Computed values

A (10-10) slab of K6MnTe4 in P6_3mc was studied in r2SCAN+rVV10, where its ionization potential equals 3.1 eV.

Within r2SCAN+rVV10, a (110) slab of Tl5Nb2S4Br9 in Immm is found to have an ionization potential of 5.3 eV.

Within r²SCAN, a (010) slab of Ag2W2O7 in P-1 is found to have an ionization potential of 7.7 eV.

A (010) slab of Y2Ti3O9 in Pnma was studied in r²SCAN, where its ionization potential equals 5.8 eV.

Within r2SCAN+U, a (001) slab of n = 2 Ruddlesden–Popper Sr3Ti2O7 is found to have an ionization potential of 4.0 eV.

The (100) surface of ScGaN2 in Pna21 was studied in r²SCAN, where its ionization potential equals 4.5 eV.

A (110) slab of Ag2BeSnS4 in I-42m was studied in r2SCAN+rVV10, where its ionization potential equals 6.0 eV.

The (10-1) surface of YAsO3 in P21/m was studied in r²SCAN, where its ionization potential equals 6.2 eV.

A (11-23) slab of Sr2Zr7O16 in R-3 was studied in r²SCAN, where its ionization potential equals 6.5 eV.

Within r2SCAN+rVV10, the (10-14) surface of NaSmTe2 in R-3m (remark: 4f levels left out) is found to have an ionization potential of 5.1 eV.

Within r2SCAN+rVV10, a (11-20) slab of ZnAlSbTe in R3m is found to have an ionization potential of 5.2 eV.

A (010) slab of Ag2MgSiS4 in Pc was studied in r2SCAN+rVV10, where its ionization potential equals 6.0 eV.

A (100) slab of BiBO3 in P2_1/c was studied in r2SCAN+rVV10, where its ionization potential equals 6.0 eV.

Within r²SCAN, a (010) slab of YBi3Ta12O36 in Cm is found to have an ionization potential of 7.3 eV.

The (001) surface of SrB2O4 in Pbcn was studied in r²SCAN, where its ionization potential equals 6.2 eV.

A (110) slab of Ta2Pt3S8 in Pbam was studied in r2SCAN+rVV10, where its ionization potential equals 5.6 eV.

A (110) slab of Rb2Se2S in Cmc2_1 was studied in r2SCAN+rVV10, where its ionization potential equals 4.0 eV.

Within r²SCAN, a (100) slab of LuN in Fm-3m is found to have an ionization potential of 3.3 eV.

A (110) slab of chalcopyrite ZnGeAs2 was studied in r²SCAN, where its ionization potential equals 5.2 eV.

A (111) slab of CuMg2IrO6 in P2_1/c was studied in r²SCAN, where its ionization potential equals 6.1 eV.

The (011) surface of Al2GeO5 in Pnnm was studied in r²SCAN, where its ionization potential equals 7.8 eV.

Within r2SCAN+rVV10, the (111) surface of Cs2PbBr6 in Fm-3m is found to have an ionization potential of 6.6 eV.

A (010) slab of RbCu2TaTe4 in Ama2 was studied in r2SCAN+rVV10, where its ionization potential equals 4.1 eV.

A (120) slab of RbVO3 in Pbcm was studied in r2SCAN+rVV10, where its ionization potential equals 6.9 eV.

A (10-11) slab of CaAg2Te2 in P-3m1 was studied in r2SCAN+rVV10, where its ionization potential equals 4.8 eV.

A (10-14) slab of AgInSe2 in R-3m was studied in r²SCAN, where its ionization potential equals 4.9 eV.

A (210) slab of CaAgSb in Pnma was studied in r²SCAN, where its ionization potential equals 4.2 eV.

Within r2SCAN+rVV10, a (100) slab of Sr7W4O19 in C2/m is found to have an ionization potential of 6.2 eV.

Within r2SCAN+rVV10, a (001) slab of Ag2HgGeSe4 in I-42m is found to have an ionization potential of 5.3 eV.

Within r²SCAN, a (001) slab of ZnZrN2 in I4_1/amd is found to have an ionization potential of 3.5 eV.

Within r2SCAN+U, a (11-1) slab of AgMnF4 in P2_1/c is found to have an ionization potential of 7.2 eV.

Within r²SCAN, a (001) slab of InO in Pbca is found to have an ionization potential of 5.8 eV.